Calculated properties

| formula | case | method | remark | Bader charge of Rh (ground state) [e] | Bader charge of Rh (with the core hole, counting its charge) [e] |
|---|---|---|---|---|---|
| pristine Rh(111) | surface Rh atom (bonded to 9 Rh, and to C and Ru of the adsorbate; 0.2 Å above the adsorbate-free surface's top heavy atom) beside intact adsorbed Ru(EtCp)2, areal coverage of 1.01 per square nanometer | r2SCAN on r2SCAN+rVV10 geometries | partly dissociated, with a bond stretched by over 18% | 0.03 | -0.09 |